Simulation summary

* CoPtB2 (C2/m): PBEsol formation energy -0.14 eV/atom
* WPt2 (Cmcm), (001) surface, 4.5 Å film: r2SCAN density of states within about 0.2 eV of the Fermi level 0.788 states/eV per atom
* hafnium triselenide (HfSe3) (P2_1/m), Ni-on-Se substitution (Ni_Se) (site 1 of 3), 1 in 24: r²SCAN+rVV10 substitution energy 1.09 eV
* Ta2W3, (001)-oriented film, about 8 Å thick ({100} on the underlying cubic axes), with Mo for the outermost W: HSE06 computed band gap 0.00 eV
* Li8S3O (Pm-3m): PBEsol highest zone-centre vibration of the computed cell 575.3 cm⁻¹
* MnPd4Al5 (P4/mmm): PBEsol net magnetic moment 0.12 μB/atom
* Mg3TaIr4 (P4/mmm), Pt-on-Ir substitution (Pt_Ir), 1 in 16: PET-OMat-S (machine-learned potential) substitution energy -0.52 eV
* Mg6AuBi2 (P-62m): r2SCAN density of states within about 0.4 eV of the Fermi level 0.220 states/eV per atom
* VAu3 (Pmmn), Nb substituting for V, 1 in 8: TM density of states within about 0.4 eV of the Fermi level 0.746 states/eV per atom, spin polarisation near the Fermi level 10.92 %, net spin moment of the cell 2.028 μB, largest spin moment on one atom 2.082 μB
* YPt2Pd (P4/mmm), Al substituting for Pt, 1 in 16: r2SCAN density of states within about 0.4 eV of the Fermi level 0.426 states/eV per atom
* Pb8S5Se3 (P2/m), Te substituting for Se (site 1 of 2), 1 in 6: HSE12 computed widest gap near the Fermi level 0.946 eV, computed gap between filled and empty levels 0.946 eV
* LuBiO2 (R-3m): r2SCAN lattice constant a 3.434 Å, lattice constant c 20.71 Å, density 9.794 g/cm³, mean distance to the nearest neighbour 2.285 Å, shortest distance between two atoms 2.250 Å
* Ag2ZnGeSe4 (I-4), Cl-on-Se substitution (Cl_Se), 1 in 16: r²SCAN+rVV10 net spin moment of the cell 1 μB, largest spin moment on one atom 0.218 μB
* TiMnTe4 (P-3m1): PBEsol+DMFT largest lasting moment of a d shell in the paramagnet 3.100 μB, largest instantaneous moment of a d shell 3.333 μB
* Ti6CN5 (P-3m1), P substituting for N (site 3 of 3), 1 in 20: r2SCAN lattice constant a 3.026 Å, lattice constant c 14.87 Å, mean distance from the doped site to its 6 nearest neighbours 2.306 Å, change in volume per atom 2.510 %
* (110)-oriented V2Mo surface (I4/mmm), 12.8 Å film: r²SCAN+SOC density of states within about 0.2 eV of the Fermi level 1.118 states/eV per atom